Calculated properties

7.6×10²⁰ cm⁻³ O-doped SiC (polytype 3C, F-43m, Si-site dopant fraction 1.56%) (periodically arranged neutral dopants, cell fixed to the undoped r2SCAN one, site point group mm2, spin-orbit interaction omitted) was studied in DFT (r2SCAN) (remark: not checked against measurements), where its calculated mean energy of the 2nd-lowest spin-majority impurity band within the band gap above the VB edge equals 0.49 eV, its calculated bottom of the second-lowest majority-spin impurity band in the gap above the valence band edge equals 0.42 eV, its calculated upper edge of the second-lowest majority-channel impurity band within the gap, above the valence-band edge equals 0.63 eV, its filling of the second-lowest majority-spin dopant-induced band in the gap equals 100 %, its O character of the second-lowest majority-spin impurity band in the band gap equals 22 % and its neighbor-atom character around O of the second-lowest in-gap impurity band in the majority-spin channel equals 43 %.
Within HSE06 on r²SCAN geometries, MgZnO2 in space group Pmc2₁ doped to 2.6×10²¹ cm⁻³ with W on the Mg sublattice (12.5% of sites) (ordered alloy, neutral dopants in a periodic supercell, undoped r2SCAN lattice parameters, without SOC) (remark: not checked against measurements; the host is distorted throughout the cell) is found to have a calculated mean energy of the 2nd-lowest spin-majority impurity band within the band gap above the VB edge of 2.67 eV, a calculated bottom of the second-lowest majority-spin impurity band in the gap above the valence band edge of 2.54 eV, a calculated upper edge of the second-lowest majority-channel impurity band within the gap, above the valence-band edge of 2.85 eV, a filling of the second-lowest majority-spin dopant-induced band in the gap of 100 %, a W character of the second-lowest majority-spin impurity band in the band gap of 69 % and a neighbor-atom character around W of the second-lowest in-gap impurity band in the majority-spin channel of 20 %.